DFT results

r²SCAN run on orthorhombic CuSi2P3 (Cmc2_1) finished: average electron effective mass = 0.41 m_0
r2SCAN, averaged at 300 K run on orthorhombic Ag2Ca3NaP3 (Amm2) finished: ⟨mh*⟩ = 0.27 m_0
r2SCAN+rVV10 run on hexagonal Al2La2I (P-6m2) finished: magnetization M = 0.00 μ_B/atom
r2SCAN+rVV10 run on galenobismutite (Bi2PbS4), temperature: 300 finished: max. principal κL (300 K, BTE, r2SCAN) = 0.93 W/(m K), isotopically pure average lattice thermal conductivity at 300 K (r2SCAN, BTE) = 0.67 W/(m K), 4-phonon to total scattering rate ratio for heat-carrying modes (phonon BTE, r2SCAN, 300 K) = 24 %, Λ50 at 300 K (phonon BTE, r2SCAN) = 3.1 nm